{"compound": "bare monoclinic HfO2(001)", "system": "O atom (bonded to 2 H, and to 2 Hf of the surface; donating an H bond to O) of intact adsorbed H2O, coverage 0.95 per nm²", "method": "PBEsol ΔSCF on r2SCAN+rVV10 geometries", "remark": "its lab check passed, but had no case like this; the surface is metastable, as it has a lower form; at best metastable, as a reacted form is lower", "EB(O 1s) (adsorbate-free surface E_vac = 0, calibrated to one experimental line) [eV]": 539.82, "O 1s binding energy shift relative to the substrate peak [eV]": 3.64}
{"compound": "gallium phosphide", "system": "defect pair of an O atom occupying a P lattice site and a Cd atom occupying a Ga lattice site (O_P–Cd_Ga), ground-state configuration in each charge state", "method": "hybrid DFT (HSE06)", "remark": "not checked against measurements", "minimum principal component of the elastic dipole tensor, charge state -2, Fermi level at the valence band maximum (positive for expansion) [eV]": -7.8, "middle eigenvalue of the elastic dipole tensor, charge state -2, EF at the valence band maximum (positive for lattice expansion) [eV]": -5.3, "largest principal value of the elastic dipole tensor in charge state -2 with the Fermi level at the VBM (positive for lattice expansion) [eV]": 5.8}
{"compound": "iridium", "space_group": "Fm-3m", "system": "interstitial-substitutional C-F pair, with F replacing Ir and displaced from the ideal lattice site,, 108 atoms in the defect-free supercell", "method": "RPBE on rescaled r2SCAN geometries", "remark": "not checked against measurements; may include binding to the vacancy beside F; the interaction reaches far, so further shells and periodic images may matter", "binding energy of the lowest-energy configuration found (positive = attractive) [eV]": 1.226}
{"compound": "Si–Si bond-breaking reaction in H2O solution between HF and an edge SiH2-Si unit of the H-saturated Si10 cage representing a silicon (100) facet", "system": "microsolvated by 3 extra waters, 1 mol/L etchant, associative route", "method": "ωB97M-V/C-PCM//B3LYP-D4", "remark": "this method missed its lab check", "ΔG(separated reactants → reactant complex) at 25 °C [kJ mol⁻¹]": 34.8, "G_rel of the 1st intermediate (adduct, T = 25 °C, referenced to separated reactants) [kJ mol⁻¹]": 93.7, "ΔG of the second intermediate vs. separated reactants (bond broken, new group bound to the center, 25 °C) [kJ mol⁻¹]": 113.8, "ΔG(separated reactants → product complex) at 25 °C [kJ mol⁻¹]": -21.7}
{"compound": "amorphous indium gallium zinc oxide with an atomic ratio of In:Ga:Zn = 3:2:1", "system": "O atom (bonded to 2 In and 2 Ga at 1.92 to 2.30 Å), melt-quench model no. 5, without defects", "method": "LAK on r2SCAN geometries", "remark": "such values missed their lab check; a learned potential made the glass", "oxygen-17 quadrupolar coupling C_Q [MHz]": -1.45}
{"compound": "gaseous MoCpCl(CO)2", "system": "name: dicarbonylchloro(cyclopentadienyl)molybdenum", "method": "binary-encounter-Bethe (BEB) theory on G0W0 levels//ωB97X-D3(BJ)", "remark": "not checked against measurements; a ground state's spin is unsure", "maximum total electron ionization cross section σ_max [Å²]": 26.9, "electron energy at the ionization cross section maximum [eV]": 75}
{"compound": "Br-doped ZnTe (F-43m, 5.6×10²⁰ cm⁻³, 3.12% of Te sites substituted)", "system": "periodically arranged neutral dopants, cell fixed to the undoped r2SCAN+rVV10 one", "method": "DFT (r2SCAN)", "remark": "the same calculation in HSE06 missed its lab check", "change in optical m* on switching on spin-orbit coupling for the pristine host in the rigid-band approximation (RBA) at the same n-type carrier density [%]": 1}
{"compound": "bare, unpassivated NiSi(010) (space group No. 62, Pnma setting, b shortest)", "system": "N atom (bonded to 2 C and Hf, and to Si of the surface) of intact adsorbed HfCp(NMe2)3, 0.44 nm⁻² coverage", "method": "r2SCAN on r2SCAN+rVV10 geometries", "remark": "the thin slab distorts; the surface is metastable, as it has a lower form", "ground-state q_Bader(N) [e]": -1.48, "final-state Bader charge of N, including the core-hole charge [e]": -1.32, "extra electrons in the adsorbate's Bader volumes with the core hole relative to the ground state (overestimate of charge transfer)": 0.44}